{"formula": "LaZrCo2Ge2", "sg": "P-3m1", "xc": "PBEsol", "average volume per atom [A^3/atom]": 17.8}
{"formula": "Pb3CdTe4", "sg": "Pmmm", "xc": "r2SCAN", "highest Γ-point phonon frequency of the simulation cell [1/cm]": 114.3}
{"formula": "Tl2MgBaCl6", "sg": "R-3, No. 148", "xc": "PBEsol", "E_f [eV/atom]": -1.73}
{"formula": "Ag4ScY", "sg": "Cmmm, No. 65", "xc": "r²SCAN-L", "remark": "doubtful: it includes the strain energy of another functional's geometry", "E_f [eV/atom]": -0.26}